Simulation summary

With ωB97X-D3(BJ), we obtain for the gas-phase silylation TS for WF6 + Si2Cl6 → W(SiCl3)F5 + SiCl3F (reaction path with spin multiplicity 1) a magnitude of the imaginary wavenumber of 116 cm-1 and an overall charge on the first reactant's atoms by Hirshfeld (stockholder) partitioning of 0.28 e. Calculations on gaseous VEtCl3⁻ (triplet, anion of: trichloro(ethyl)vanadium) with ωB97X-D3(BJ) yield a zero-point vibrational energy (ZPVE) of 1.837 eV. With r2SCAN+rVV10, we obtain for the reaction Si-H* + AlMe3 → Si-AlMe2* + CH4 (ligand exchange on a hydrogen-ended surface) on H-terminated Si0.5Ge0.5(100)-(2×1) with one H per dimer atom (A = 1.22 nm² per surface cell) (remark: one random arrangement of the alloy) a zero-point vibrational energy (ZPVE) correction to the barrier height, measured from the adsorbed state of -0.02 eV, a ΔE_ZPE of the TS with respect to the separated reactants of 0.03 eV, a zero-point energy correction to the adsorption energy before reaction of 0.04 eV and a ZPE(separated products) − ZPE(separated reactants) of 0.09 eV. With PBEsol (partly with r2SCAN force constants) + T-matrix and Boltzmann transport, we obtain for a Sb dopant on a Si site in beta-silicon nitride (space group P6_3/m) (q = +1, defect density 1×10²⁰ cm⁻³, without phonon-carrier scattering, orientational average) (remark: the same calculation in r2SCAN missed its lab check on dopants that give free carriers; the defect's scattering is probably a little low; may not be converged in the phonon mesh; this method makes the pure crystal's conductivity far too high; a defect's relative effect may be much too large) a reduction in lattice thermal conductivity at room temperature of 63 %. With ωB97M-V//ωB97X-D3(BJ), we obtain for the ion-pair process e⁻ + Rh(SiH3)(CO)4 → [Rh(SiH3)(CO)3]⁻ + [CO]⁺ + e⁻ (gas phase) (remark: not checked against measurements) an E_th (thermochemical, 0 K) of 13.40 eV. With transition-state theory on HSE06-D3(BJ)//r2SCAN+rVV10, we obtain for the reaction O-H* + HfCp(NMe2)3 → O-Hf(C5H5)(NMe2)2* + HNMe2 (HfCp(NMe2)3 = (cyclopentadienyl)tris(dimethylamido)hafnium) on NH2/OH/NH-terminated amorphous Si2N2O (1.7, 3.4 and 3.4 groups/nm², respectively) (lateral cell area 1.18 nm², under 10 Pa of gas) (remark: r2SCAN+rVV10 missed its lab check on sticking probabilities; its edge-sharing tetrahedra may be unusually reactive; one patch of a glass that a learned potential made; the slab has a lower form) an Arrhenius parameter E_a for the rate constant from the adsorbed state at 250 °C of 0.06 eV, a log10 of the forward rate constant from the adsorbed state (s⁻¹) at 250 °C of 11.9, a log10 of the reverse rate constant in s⁻¹ at 250 °C of 6.5 and a log10 of the reaction probability per surface collision at 250 °C of 0.0. With ωB97X-D3(BJ), we obtain for the gas-phase transition state leading from Si(CH3)3(OCH3) + Si(CH3)(OSiH3)3 to Si(CH3)4 + Si(OCH3)(OSiH3)3 (singlet path; second reactant: a molecular model of a methyl; surface modeled: a low-k organosilicate) a forming Si–O bond length of 1.77 angstrom and a Mayer bond order of the incipient Si···O bond of 0.79. With r2SCAN, we obtain for an In atom (bonded to 5 O; 3.65 Å from the defect) at an O vacancy holding one H (charge -1; as H on metal; the missing O was bonded to 3 In; nearest metals In at 2.1 Å, In at 2.1 Å, In at 3.1 Å, In at 3.6 Å and Ga at 3.7 Å) in amorphous oxide with a metal composition of In:Ga:Zn = 10:1:1 (remark: such values missed their lab check, which had only other elements; a learned potential made the glass; it may ionize in a larger cell; metals trap two of the electrons, and in HSE06 such forms are almost never as stable as charge +1; includes a lasting rearrangement of the glass) an indium-115 quadrupolar coupling C_Q of -254 MHz and an EFG asymmetry parameter η of 0.88. Calculations on the reaction ZnCl2* + PEt3(g) → ZnCl2(PEt3)* at a top Zn atom (originally bonded to 3 O) on clean wurtzite ZnO(10-10) surface (surface area of 1.34 nm² per cell) with rev-vdW-DF2//r2SCAN+rVV10 (remark: not checked against measurements; a state may be metastable) yield a reaction energy of ligand uptake of -1.55 eV. With HSE06 on HSE06+D3(BJ) geometries, we obtain for a Hf atom (bonded to 7 O at 2.09 to 2.32 Å; 5.5 Å into the amorphous HfO2 from the interface) in a stack of single-layer WS2 with an amorphous HfO2 overlayer (remark: one small model of the interface) a hafnium partial atomic charge (IAO scheme, ground state) of 1.56 e. Calculations on H_i defect in amorphous In-Zn oxide, cation ratio In:Zn = 1:3 (average of all samples) with DD-PBE0 + transition-state theory with r2SCAN prefactors (remark: a learned potential made the glass; the activation energy is too high, to judge by measurements) yield a log10(D [cm²/s]) (q = +1, T = 100 °C) of -19.0, a log10(D [cm²/s]) (q = +1, T = 200 °C) of -15.2, a log10(D [cm²/s]) (q = +1, T = 300 °C) of -12.7 and a log10(D [cm²/s]) (q = +1, T = 400 °C) of -11.0. Calculations on a Ga atom (bonded to 5 O; to 4 O without the defect; 2.52 Å from the defect) at interstitial H (charge -1; as a hydroxyl; nearest metals Ga at 2.5 Å, Ga at 2.7 Å, In at 2.7 Å, Ga at 3.3 Å and Zn at 3.3 Å) in a-InGaZnO4 (low density, 5.24 g/cc) with HSE06 on r2SCAN geometries (remark: such values missed their lab check; a learned potential made the glass; metals trap two of the electrons, and in HSE06 such forms are almost never as stable as charge +1; includes a lasting rearrangement of the glass) yield a C_Q(⁷¹Ga) of -3.5 MHz. With rev-vdW-DF2, we obtain for interstitial Cr inside the layer in free-standing monolayer 2H-WS2 (remark: the same atoms are lower as another defect; its spin or shape changed in this method; not checked against measurements) a binding energy of the free neutral atom to the sheet (positive if bound) of -0.14 eV. Calculations on one F atom replacing one O atom in amorphous In-Ga-Zn oxide (In:Ga:Zn atomic ratio 1:2:1) (O site, original bond lengths 1.85 Å (Ga), 1.94 Å (Zn), 2.27 Å (In)) with HSE06 (relaxed in HSE06) (remark: a learned potential made the glass; not checked against measurements; one site in one model) yield a transition level ε(1+/1−) measured down from the CBM of -0.62 eV. With r2SCAN+rVV10, we obtain for cation–anion codoped Pca2₁ Hf0.5Zr0.5O2 (V on 12.5% of cation sites, N on 6.25% of anion sites) (cell and ions relaxed to zero stress, single Hf14Zr14V4O60N4 SQS cell, single-domain state, 1 along the long axis, 3 along P measured from the fluorite phase) (remark: not checked against measurements) an elastic stiffness C11 of 259 GPa, an elastic stiffness C22 of 371 GPa, an elastic stiffness C33 of 365 GPa, an elastic stiffness C23 of 130 GPa, an elastic stiffness C13 of 77 GPa and an elastic stiffness C12 of 108 GPa. With ωB97X-D3(BJ), we obtain for gaseous CCl3Br (name: bromotrichloromethane) a zero-point vibrational energy (ZPVE) of 0.257 eV, a lowest vibrational frequency in the harmonic approximation of 196 cm-1 and a highest harmonic vibrational frequency of 831 cm-1. Calculations on the gas-phase dissociative electron attachment e⁻ + SnH2(thf) → SnH2⁻ + THF (thf: tetrahydrofuran) with B2GP-PLYP-D3(BJ)//ωB97X-D3(BJ) (remark: not checked against measurements) yield an E_th (thermochemical, 0 K) of -0.36 eV. With PBEsol, we obtain for the band of the Si-Cl stretch of Cl bonded to Si (mixed with the motion of the slab's own bonds; one mode per cell) at the reacting site after the step BCl3(g) → BCl2* + Cl* (at the two atoms of one dimer (bare Si and bare Si)) on H/Si(001)-(2×1) (fully covered apart from the reacting sites) (in-plane cell area of 2.4 nm²) (remark: the product may have lower forms) a harmonic frequency ω of 515 cm-1. Calculations on gaseous Pb(OH)4 (name: tetrahydroxolead) with ωB97X-D3(BJ) yield a zero-point vibrational energy (ZPVE) of 1.422 eV. Calculations on the open step along [11-2] on the (111) surface of Cu (space group Fm-3m) (unreconstructed, one layer high, from the vicinal (243) surface with terraces 7.6 Å wide) with RPBE on rescaled PBEsol geometries (remark: the same calculation in r2SCAN+rVV10 missed its lab check) yield an E_step per period along the step of 461 meV and a step energy per unit length of 102.4 meV/Å. Calculations on the O–C complex (O(i)–C(Al)) in alpha-aluminum oxide (charge +1, C1 symmetry, local vibrational mode: the 4th highest of 4) with r2SCAN (remark: its lab check passed, but had no case like this) yield a harmonic vibrational frequency shift on substituting ¹³C for the defect's ¹²C of -2.8 cm-1 and a harmonic wavenumber shift Δν on substituting ¹⁸O for ¹⁶O at the defect's oxygen site of -11.2 cm-1. With transition-state theory on r2SCAN+rVV10 with PBEsol's prefactor, we obtain for a single Rh adatom at a B-type step on Rh(111) with In in every other edge site (remark: this method missed its lab check on barriers; the adatom is metastable, as it's lower once it enters or rearranges the surface; the slab's magnetism may be an artefact; the added element's arrangement is assumed) a hopping rate per path for step descent at 25 °C of 0.00042 s⁻¹, a hopping rate per path for step descent at 100 °C of 0.58 s⁻¹, a hopping rate per path for step descent at 250 °C of 2200 s⁻¹ and a hopping rate per path for step descent at 400 °C of 210000 s⁻¹. With r2SCAN, we obtain for Ru-Si divacancy in RuSi (space group Pm-3m) (remark: not checked against measurements) a pairing energy for Si vacancy and Ru vacancy (positive = bound) of -0.31 eV. With r2SCAN+rVV10, we obtain for (Zn, Zr)-codoped w-GaN with Zn on 12.5% and Zr on 12.5% of cation sites (stress-free, single Ga36Zn6Zr6N48 special quasirandom structure, collective polarization reversal through the hexagonal-BN-like intermediate) (remark: this method missed its lab check; real films switch at far lower fields) an intrinsic coercive field for forward switching, from the steepest slope of the energy path of 25.9 MV/cm and an intrinsic coercive field from the maximum slope of the switching path, backward of 27.1 MV/cm. Calculations on the gas-phase dissociation SiMe(OEt)2 → Si(OEt)2 + CH3 with B2GP-PLYP-D3(BJ)//ωB97X-D3(BJ) (remark: not checked against measurements) yield a 0 K bond dissociation energy of 1.68 eV. With LAK ΔSCF on r2SCAN geometries, we obtain for an O atom (neighbours In at 2.05 Å (which has 4 O), In at 2.06 Å (6 O), In at 2.07 Å (6 O); 2.53 Å from the defect) at interstitial H (charge -1; as H on metal; nearest metals Zn at 1.6 Å, In at 1.9 Å, In at 2.9 Å, Zn at 3.1 Å and In at 3.5 Å) in amorphous In-Zn-O with In:Zn = 5:1 (remark: not checked against measurements; a learned potential made the glass; usually not the lowest form at this charge; without the cell's charged background, about 0.2 eV higher per unit of positive charge) an O 1s binding energy relative to the average for oxygen in the defect-free film of -0.52 eV. With PBEsol ΔSCF on r2SCAN+rVV10 geometries, we obtain for a C atom (bonded to 2 H and 2 C) of intact adsorbed Si(nPr)Cl3 on bare Ru(0001) surface (adsorbed at a surface density of 0.99 × 10¹⁴ per cm²) (remark: not checked against measurements; at best metastable, as a reacted form is lower) a core-level C 1s binding-energy shift (relative to C bonded to 2 H and 2 C in gaseous Si(nPr)Cl3, after adding the adsorbate-free surface's work function) of -0.99 eV. Calculations on an N atom (in C4H12N, which has no bond to the surface; bonded to 3 H and C; donating 2 H bonds to O) of reacted tBuNH2 (turned into C4H12N (with H from the slab, with no bond to the surface)) on OH-terminated amorphous SiO2 (4.1 OH nm⁻²) (adsorbed at a surface density of 0.69 × 10¹⁴ per cm²) with PBEsol ΔSCF on r2SCAN+rVV10 geometries (remark: not checked against measurements; one small patch, and a learned potential made the glass; the surface is metastable, as it has a lower form; other products may be lower) yield a core-level N 1s binding-energy shift (relative to N bonded to 2 H and C in gaseous tBuNH2) of 2.60 eV. With ωB97X-D3(BJ), we obtain for gaseous Al(AsH3)⁺ (singlet, cation of: (arsine)aluminium) a Hirshfeld charge q(Al) of 0.63 e and a Hirshfeld charge on the arsine ligand of 0.37 e. With RPBE ΔSCF on r2SCAN+rVV10 geometries, we obtain for an O atom (bonded to C, and to 2 Mo of the surface) of intact adsorbed HCOOH on bare Mo(110) surface (adsorbed at a surface density of 0.89 × 10¹⁴ per cm²) an O 1s core-electron binding energy (CEBE) from E_F on a scale anchored to one measured line of 531.35 eV. With ωB97M-V//ωB97X-D3(BJ), we obtain for gaseous MoF(OH)⁺ (quartet, cation of: fluoro(hydroxo)molybdenum) (remark: the doublet is spin-contaminated, so the true gap may differ much) an electronic energy difference E(doublet) − E(quartet) of 0.29 eV. With harmonic transition-state theory on rev-vdW-DF2, we obtain for *CH2CC → *CHCC + *H on CoSi2(111) (Si-terminated) (remark: this method missed its lab check on barriers) a log10 k_fwd (s⁻¹) at 200 °C of 2.9, a log10 k_fwd (s⁻¹) at 300 °C of 4.7, a log10 k_fwd (s⁻¹) at 400 °C of 6.0 and a log10 of the reverse rate constant in s⁻¹ at 300 °C, per site at unit coverages of 6.8.